First-principles data

At the r2SCAN level, the recoil ejection of GeH from the surface of Si0.5Ge0.5(100)-(2×1):H surface with one H bonded to each dimer atom (kick along the outward normal to the group GeH as a whole, which has 1 Ge-Ge and 2 Ge-Si bonds to the surface and whose Ge lies 1.46 Å below the highest atom, 1.22 nm² cell at 0 K) (remark: Bader's method divides the host's own bonds unreliably) shows an atoms-in-molecules (AIM) charge on the kicked Ge before the impulse of 0.10 e, a pre-recoil average Bader net charge of the germanium atoms bonded to it of -0.13 e and a pre-recoil average Bader net charge of the silicon atoms bonded to it of 0.48 e.
At the harmonic transition-state theory on r2SCAN+rVV10//rev-vdW-DF2 level, the reaction SiI3OC(CH3)(CHC(CH3)(O))* → SiI2OC(CH3)(CHC(CH3)(O))* + I* on Si-terminated PtSi(011) (axes b < a < c) (remark: the same calculation in rev-vdW-DF2 missed its lab check on barriers; a lower, chelated state may have been missed; the barrier may be too low, as DFT didn't follow the whole path) shows a decadic logarithm of the forward rate coefficient in s⁻¹ at 200 °C of 11.9, a decadic logarithm of the forward rate coefficient in s⁻¹ at 300 °C of 12.1 and a decadic logarithm of the forward rate coefficient in s⁻¹ at 400 °C of 12.2.
According to PBEsol, Ir_6 on clean RuAl(110) (lowest flat-lying form) has a minimum Ir–Ir distance within the cluster of 2.40 Å, a nearest-neighbor distance to a surface Al atom of 2.45 Å, a Q_Bader of the cluster of -2.73 e, a sum of the Hirshfeld spin moments of the cluster atoms of 0.0 Bohr magnetons and a cluster adhesion energy referenced to the unrelaxed gas-phase cluster in its supported shape (positive means bound) of 20.24 eV.
According to r2SCAN on HSE06 geometries, C on O's site next to N on O's site in alpha-Al2O3 (R-3c) (charge +1, spin 1, about C1 symmetry, nucleus: Al with 5 O at 1.84 to 2.00 Å and 1 C at 2.14 Å, 2.14 Å from the atom with the most spin) (remark: the ground state is unsure) has a Voronoi spin population of the atom of 0.075 electrons.
At the harmonic transition-state theory on optB88-vdW//rev-vdW-DF2 level, the reaction Al(N(CH3)2)(hfac)* → Al(hfac)* + N(CH3)2* on Al-terminated θ-CuAl2(001) (hfac: hexafluoroacetylacetonate) (remark: the same calculation in rev-vdW-DF2 missed its lab check on barriers; the barrier may be far too high, as the path may not begin at the reactant's lowest pose) shows a decadic logarithm of the forward rate coefficient in s⁻¹ at 200 °C of -1.3, a decadic logarithm of the forward rate coefficient in s⁻¹ at 300 °C of 1.3, a decadic logarithm of the forward rate coefficient in s⁻¹ at 400 °C of 3.1 and a lg(k_rev/s⁻¹) at 300 °C, site-normalised, unit coverages of 9.3.
At the ωB97M-V/SMD//B3LYP-D4 level, the reaction H2O2 + In(OH)2(OGa(OH)2(H2O))(H2O) → In(OH)2(OOH)(H2O) + Ga(OH)3(H2O) in water (undissociated molecules at 1 mol/L in pure water, no explicit solvent) (remark: checked against only a few measurements) shows a free energy of reaction ΔG_r (T = 25 °C) of 46.4 kJ/mol and an electronic reaction energy of 67.2 kJ/mol.
At the r2SCAN on HSE06 geometries level, B on Si's site next to O on C's site in 4H-SiC (P63mc) (4H polytype, charge 0, spin 1/2, on the hexagonal site of C and the quasi-cubic site of Si, about Cs symmetry, nucleus: O with 3 Si at 1.83 to 1.85 Å, part of the defect, 2.79 Å from the atom with the most spin) shows a quadrupolar coupling constant χ of oxygen-17 of 6.44 MHz and a Voronoi spin population of the atom of 0.028 electrons.
At the PBEsol on r2SCAN+rVV10 geometries level, a free-standing (101) film of 4 cation layers cut from tetragonal (P42/nmc) HfO2 (indexed on a 3.6 × 3.6 × 5.2 Å cell, bare) (remark: not checked against measurements) shows a surface energy γ (mean of both faces) of 1.24 J/m2, an energy measured from that of the bulk P21/c monoclinic structure of 566.8 meV per cation, a ΔE_bulk of the parent phase relative to the m-phase (P21/c) of 134.8 meV per cation and an absolute value of the vacuum-level discontinuity across the film of 0.00 eV.